Calculated properties

Within LDA, Mo₆S₇Br (space group R3̄, no. 148) (pair in the far arrangement) (remark: doubtful: it includes the strain energy of another functional's geometry) is found to have an energy of the pair relative to the two isolated defects of -0.020 eV.

Within GGA-PBEsol, Ni substituting for Cu in CuBS2 (space group I-42d) (1 in 8) is found to have a net magnetic moment of the simulation cell (spin only) of 1 μ_B and a largest on-site spin moment of 0.602 μ_B.

The (100) facet of La₄SnSe₃ (space group I4/mmm, no. 139) (slab thickness = 15.4 Å) was studied in GGA-PBEsol, where its calculated E_g equals 0.00 eV.

Within r²SCAN, KTlCl2 (space group Fm-3m) is found to have a heat of formation of -1.66 eV/atom.

A neutral hafnium-on-titanium antisite defect in ordered Hf₀.₅Ti₀.₅N (space group R3̄m, no. 166) (28-atom supercell, elemental reference states) was studied in r²SCAN (remark: doubtful), where its formation energy E_f equals 0.12 eV.

Within HSE, Ta2NbMo3 (space group P4/mmm) is found to have a calculated E_g of 0.00 eV.

Within OFR2, a neutral silicon interstitial in Ca₂Pt₃ZnSi₄ (space group P4̄m2, no. 115) (40-atom supercell, elemental reference states) (remark: doubtful: it includes the strain energy of another functional's geometry) is found to have a formation energy E_f of 2.44 eV.

ordered Hf₀.₅Zr₀.₅SiO₄ (space group I4̄m2, no. 119) was studied in HSEsol, where its median optical transition energy equals 11.86 eV.

Within GGA-PBEsol, Cs₃Ca₃SeI₈ (space group Cm, no. 8) (pair in the far arrangement) (remark: doubtful: the reference from which the result counts may be unsound) is found to have an energy of the pair relative to the two isolated defects of 0.007 eV.

MgAlGaSe₂Te₂ (space group C2, no. 5) was studied in mTASK (remark: doubtful), where its hole eff. mass (directional harmonic avg.) equals 0.459 mₑ.

A (100) slab of TaGeSb (≈7-Å-thick layer with the outermost Ta substituted by Nb, indices in the ordered crystal's lattice basis) was studied in mBEEF, where its vacuum work function equals 4.39 eV.

Within rVV10, In6TeS2Se3 (space group Cm) (remark: without LO-TO splitting) is found to have a highest phonon wavenumber at q = 0 (without LO–TO splitting) of 269 cm^-1.

Within HSE, a neutral selenium-on-tellurium antisite defect in WSeTe (space group Pmmn, no. 59) (24-atom supercell, elemental reference states) (remark: doubtful: it includes the strain energy of another functional's geometry) is found to have a formation energy E_f of -0.71 eV.

Within HISS+SOC, NaTaBr₆ (space group C2/m, no. 12) (remark: doubtful) is found to have a hole eff. mass (directional harmonic avg.) of 1.728 mₑ.

A neutral platinum-on-germanium antisite defect (site 1 of 3) in ordered TiPtGe₀.₇₅Si₀.₂₅ (space group Cm, no. 8) (supercell of 36 atoms) was studied in r²SCAN+D3(BJ)-ATM (remark: doubtful), where its calculated largest gap near E_F equals 0.534 eV.

Within r²SCAN+SOC, the (100) facet of HfV₂P (space group Cmcm, no. 63) (slab thickness = 5.0 Å) (remark: doubtful: it includes the strain energy of another functional's geometry) is found to have an E_surf of 2.78 J/m2.

FeCoAu₄ (space group Pm, no. 6) was studied in GGA-PBEsol, where its cell volume per atom equals 15.3 Å3/atom.

Within GGA-PBEsol, WCo₂Al (space group P4/mmm, no. 123) is found to have a density of states within about 0.2 eV of the Fermi energy of 0.462 states/eV per atom, an average electron speed at the Fermi level of 3.941 10⁵ m/s, a Voigt–Reuss–Hill shear modulus of 145.3 GPa, an isotropic Young's modulus in the Voigt–Reuss–Hill (VRH) scheme of 364.4 GPa, a C11 of 466.9 GPa and a C12 of 118.7 GPa.

Within rVV10, a sheet of TiCl3 (space group C2/c) (2 layers) is found to have a cleavage energy of 0.28 J/m2.

Within WC, Cs₂HfCl₄Br₂ (space group C2/m, no. 12) (remark: doubtful: it includes the strain energy of another functional's geometry) is found to have a heat of formation of -1.98 eV/atom.

Ru substituting for Nb (site 2 of 2) in NbSe2 (space group P63/mmc) (1 in 16) was studied in OFR2 (remark: doubtful: it includes the strain energy of another functional's geometry), where its ΔE_sub equals 1.01 eV.

P substituting for S (site 4 of 8) in Ta2WSnS8 (space group P1) (1 in 16) was studied in HSE12s, where its density of states within about 0.4 eV of the Fermi energy equals 0.229 states/eV per atom.

Within r²SCAN, the (100) facet of LaRhSn₃ (space group I4mm, no. 107) (slab thickness = 4.7 Å) is found to have a vacuum work function of 4.29 eV.

Within HSEsol, CsK₂CdF₅ (space group Immm, no. 71) (remark: doubtful) is found to have a hole eff. mass (directional harmonic avg.) of 1.797 mₑ.